optB88-vdW predicts that a Cd2SeTe2Zn(100) slab (I-4m2) (8.8 Å slab) has a conduction band minimum below the vacuum level of 4.17 eV.
r2SCAN+D3(BJ) gives ordered Sc0.5In0.25Al0.25N (P4mm) an orientationally averaged effective hole mass (harmonic average) of 0.604 m0.